Formula	Space group	Theory	Result
cerium thioborate	No. 33	r²SCAN shifted to the HSE06 gap	absorption threshold for vertical transitions at α = 1 μm⁻¹ 3.34 eV; calculated energy difference ΔE (absorption onset minus band gap) 0.01 eV; absorption threshold for vertical transitions at α = 10 μm⁻¹ 4.99 eV; α at 589 nm (direct transitions only) 0.00 per μm; photovoltaic efficiency limit of a 0.5 μm film from direct optical transitions 1.2 %
YAuAl4Si2	No. 166	r²SCAN	ε2 at 3 eV excluding the intraband (Drude) term 16; ε2 at 5 eV excluding the intraband (Drude) term 9.5
NaSr2InBr6	No. 146	r²SCAN+rVV10	VB1–VB2 splitting 1.40 eV
Y6Zn5Sn	Cmmm	r²SCAN	minimum yttrium–zinc bond distance d_min 3.00 angstrom; minimum yttrium–tin bond distance d_min 3.15 angstrom